DFT-LDA predicts that GaInCa₆O₂ [#225] (remark: doubtful: the cell and its end members may not have kept one structure) has a mixing energy relative to Ca₃InO and Ca₃GaO in the Pm3̄m structure of 1.829 meV per atom.